Simulation summary

formula	symmetry	system	method	remark	result
cobalt aluminide (CoAl)	R3̄m, no. 166	(112̄0) face, 9.4 Å film	vdW-DF-cx	doubtful: it includes the strain energy of another functional's geometry	surface energy σ 2.22 J/m²
Ge₃Si₄	R3m, no. 160	-	DFT-PBEsol	-	cell length a 3.911 Å; lattice parameter c 67.00 Å
Hf2ZrSnSe8	-	sheet	DFT-PBEsol	-	work function φ 5.66 eV
CuSe2	Pnnm	-	DFT-r2SCAN	-	near-Fermi-level density of states (DOS, window half-width ≈ 0.2 eV) 0.463 states/eV per atom